Calculated properties

According to HSE06, AgZn2InTe4 (space group I-42m) has a calculated least direct gap of 1.46 eV and a calculated band gap with spin-orbit coupling of 1.18 eV. According to HSE06, hexagonal GaCa6N5 (space group P6_3/mcm) has a calculated least direct gap of 1.81 eV and a calculated band gap with spin-orbit coupling of 1.63 eV. At the HSE06 level, trigonal VBaTeO6 (space group P-31c) shows a calculated least direct gap of 3.20 eV. According to HSE06, orthorhombic FeLa3O6 (space group Cmc2_1) has a calculated least direct gap of 4.73 eV. According to HSE06, rhombohedral SrBa2TeO6 (space group R-3) has a calculated least direct gap of 5.54 eV, a density of 6.15 g/cm³ and an energy above competing phases of -42 meV/atom. According to HSE06, monoclinic AlAuTeS (space group Cc) has a calculated least direct gap of 2.30 eV and a calculated band gap with spin-orbit coupling of 2.17 eV. At the r2SCAN+rVV10 level, La2FeN3 (space group Immm) shows a calculated least direct gap of 0.62 eV. At the HSE06 level, spinel Sc2MgTe4 shows a calculated least direct gap of 1.13 eV. According to r2SCAN+U, orthorhombic CoHo3O6 (space group Cmc2_1) (remark: 4f levels left out) has a calculated least direct gap of 1.97 eV. Experimentally, TiBa2O4 (P21/c) has a density of 5.3 g/cm³ (pycnometric). At the HSE06 level, tetragonal TiBa2O4 (space group I4/mmm) shows a calculated least direct gap of 3.51 eV, a density of 6.04 g/cm³ and an energy above competing phases of 37 meV/atom. At the HSE06 level, tetragonal Zn2SeS (space group I-42d) shows a calculated least direct gap of 2.84 eV and a calculated band gap with spin-orbit coupling of 2.76 eV. At the HSE06 level, monoclinic In2Cu2Te3S (space group C2) shows a calculated least direct gap of 0.95 eV and a calculated band gap with spin-orbit coupling of 0.77 eV. At the HSE06 level, Sr3PbNiO6 (space group R-3c) shows a calculated least direct gap of 2.18 eV and a calculated band gap with spin-orbit coupling of 2.14 eV. At the HSE06 level, rhombohedral V8Ti3MnO28 (space group R-3) shows a calculated least direct gap of 3.26 eV. According to HSE06+D3, CdGaSbTe (space group Pmn21) has a calculated least direct gap of 1.25 eV, a calculated band gap with spin-orbit coupling of 1.01 eV, a density of 5.91 g/cm³ and an energy above competing phases of 32 meV/atom. At the HSE06 level, ErBiO3 (space group Ibca) (remark: 4f levels left out) shows a calculated least direct gap of 3.25 eV and a calculated band gap with spin-orbit coupling of 2.97 eV.